According to r2SCAN meta-GGA, the (111) facet of AgCu₄La (space group No. 216) has a surface formation energy of 1.23 J/m².

According to DFT (PBEsol), the (001) surface of CaSc2O3F (space group Cmcm) has a surface formation energy of 0.87 J/m².

At the r²SCAN+rVV10 level, the (11-1) surface of CuGaTeS (space group Cc) shows a surface formation energy of 0.59 J/m².

According to r2SCAN meta-GGA, the (110) surface of Zr3Ni6Si2 (space group Im-3m) has a surface formation energy of 2.20 J/m².

According to r2SCAN meta-GGA, the (111) facet of As₈Cs₆Ga₁₃Ge₁₃ (space group No. 216) has a surface formation energy of 0.39 J/m².

At the r2SCAN meta-GGA level, the (001) facet of hexaindium heptasulfide (space group No. 11) (remark: may be polar) shows a surface formation energy of 0.36 J/m².

According to r2SCAN meta-GGA, the (201̄) facet of Gd₄O₄Se₄V (space group No. 12) has a surface formation energy of 0.46 J/m².

According to r2SCAN meta-GGA, the (0001) facet of CuSbSc (space group No. 160) has a surface formation energy of 1.34 J/m².

At the r²SCAN+rVV10 level, the (100) surface of V7Te10 (space group C2/m) shows a surface formation energy of 0.68 J/m².

At the r²SCAN+rVV10 level, the (121) facet of cesium perrhenate (space group No. 60) shows a surface formation energy of 0.22 J/m².

According to r2SCAN meta-GGA, the (013) facet of HfMnSi (space group No. 62) has a surface formation energy of 2.25 J/m².

According to r²SCAN+rVV10, the (01-1) surface of CuC12As4N12F31 (space group P1) (remark: perhaps lowered by a distortion) has a surface formation energy of 0.20 J/m².

According to r²SCAN+rVV10, the (110) facet of As₂Ga₃In₂Sb₃ (space group No. 44) has a surface formation energy of 0.80 J/m².

At the r2SCAN meta-GGA level, the (31-42) surface of Fe3Al13 (space group R3c) (no spin) shows a surface formation energy of 1.51 J/m².

According to r²SCAN+rVV10, the (0001) surface of BiGe16Te15 (space group R-3m) has a surface formation energy of 0.16 J/m².

According to r2SCAN meta-GGA, the (213̄1) facet of O₆ScSr₃Y (space group No. 167) has a surface formation energy of 1.21 J/m².

At the r²SCAN+rVV10 level, the (110) facet of GaMg₂NaTe₄ (space group No. 12) shows a surface formation energy of 0.33 J/m².

According to r2SCAN meta-GGA, the (113) facet of zinc tin nitride (space group No. 115) has a surface formation energy of 1.92 J/m².

According to r2SCAN meta-GGA, the (111) facet of Cu3Au-type GeMn₃ has a surface formation energy of 1.33 J/m².

At the r²SCAN+rVV10 level, the (130) facet of AlGaTe₃ (space group No. 9) shows a surface formation energy of 0.51 J/m².

At the r²SCAN+D4 level, the (100) facet of (C₁₆H₁₇ONSe)(C₁₆H₁₇O₂N) (space group No. 1) shows a surface formation energy of 0.12 J/m².

At the r2SCAN meta-GGA level, the (112) facet of B₂MoW (space group No. 109) shows a surface formation energy of 2.62 J/m².

According to r²SCAN+rVV10, the (0001) surface of K3Sc4Te8 (space group R-3m) has a surface formation energy of 0.40 J/m².

At the r2SCAN meta-GGA level, the (213) facet of B₂Mn₄RuSi (space group No. 140) shows a surface formation energy of 2.19 J/m².

According to r2SCAN meta-GGA, the (011̄3) facet of CuSe₂Y (space group No. 156) has a surface formation energy of 0.46 J/m².

According to r2SCAN meta-GGA, the (321) facet of Ge₄In₃Pt₃ (space group No. 229) has a surface formation energy of 0.77 J/m².

At the r2SCAN meta-GGA level, the (150) facet of In₄NiSr (space group No. 63) (NM calculation) shows a surface formation energy of 0.78 J/m².

According to r2SCAN meta-GGA, the (101̄4) facet of AgF₂Na (space group No. 166) has a surface formation energy of 0.35 J/m².

According to r2SCAN meta-GGA, the (010) facet of O₄Sr₅Te (space group No. 63) has a surface formation energy of 0.28 J/m².

At the r2SCAN meta-GGA level, the (110) facet of Ca₃NSb (space group No. 221) shows a surface formation energy of 1.01 J/m².

At the r2SCAN meta-GGA level, the (101) facet of AlCa₂CuO₄ (space group No. 123) (remark: may be polar) shows a surface formation energy of 1.30 J/m².

At the r²SCAN+rVV10 level, the (112) facet of BeN₂O₆ (space group No. 122) (remark: may be polar) shows a surface formation energy of 0.41 J/m².